{"compound": "high-temperature clinoenstatite (magnesium metasilicate)", "system": "+0.5% strain applied along the [100] axis", "method": "PET-OMAD-S (machine-learned potential)", "strain energy [meV/atom]": 0.108, "uniaxial stress σ (positive in tension) [GPa]": 0.638}
{"compound": "SrScCu₁₀", "space_group": "#191", "system": "-1.5% strain applied along the [0001] axis", "method": "PET-OMat-S (machine-learned potential)", "strain energy [meV/atom]": 1.306, "uniaxial stress σ (positive in tension) [GPa]": -1.857}
{"compound": "RuRh₃Co₂", "space_group": "#12", "system": "+2.4% (001) biaxial strain", "method": "SevenNet-l3i5 (machine-learned potential)", "strain energy [meV/atom]": 18.37, "average in-plane normal stress (+ tensile, − compressive) [GPa]": 8.612}
{"compound": "silica", "space_group": "#46", "system": "+1.6% (001) biaxial strain", "method": "DFT-PBEsol", "strain energy [meV/atom]": 2.539, "average in-plane normal stress (+ tensile, − compressive) [GPa]": 1.842}
{"compound": "nevskite (BiSe)", "space_group": "P-3m1", "system": "-2.4% biaxial strain in the (0001) plane, other dimensions held", "method": "DFT (LDA)", "strain energy [meV/atom]": 13.69, "average in-plane normal stress (+ tensile, − compressive) [GPa]": -3.349}
{"compound": "Sc₂VN₃", "space_group": "#164", "system": "+2.4% strain applied along the [112̄0] axis", "method": "PET-OMAD-S (machine-learned potential)", "strain energy [meV/atom]": 6.877, "uniaxial stress σ (positive in tension) [GPa]": 9.109}
{"compound": "Ga5PAs4", "space_group": "R3m", "system": "+0.5% biaxial strain in the (0001) plane", "method": "GFN1-xTB (tight binding)", "strain energy [meV/atom]": 0.438, "average in-plane normal stress (+ tensile, − compressive) [GPa]": 0.600}
{"compound": "zirconium silicon sulfide", "space_group": "#129", "system": "ε_biax = +1% in the (001) plane, all other strains zero", "method": "MACE-MPA-0 (machine-learned potential)", "strain energy [meV/atom]": 4.111, "average in-plane normal stress (+ tensile, − compressive) [GPa]": 3.817}
{"compound": "Nb3Sb", "space_group": "Pm-3n", "system": "+1.6% uniaxial strain along [001], other dimensions held", "method": "PET-OMat-S (machine-learned potential)", "strain energy [meV/atom]": 3.194, "uniaxial stress σ (positive in tension) [GPa]": 3.343}
{"compound": "Ba₂TiMoO₆", "space_group": "#123", "system": "-0.5% (001) biaxial strain", "method": "PET-OMAD-S (machine-learned potential)", "strain energy [meV/atom]": 0.724, "average in-plane normal stress (+ tensile, − compressive) [GPa]": -1.842}
{"compound": "Ba₂TiSnO₆", "space_group": "#123", "system": "-2% (110) biaxial strain", "method": "PET-OMat-S (machine-learned potential)", "strain energy [meV/atom]": 11.45, "average in-plane normal stress (+ tensile, − compressive) [GPa]": -6.835}
{"compound": "MgCdCu2O4", "space_group": "Pm", "system": "+2.4% shear strain between [010] and [100]", "method": "DFT-r2SCAN", "remark": "doubtful", "strain energy [meV/atom]": 0.682, "τ [GPa]": 0.710}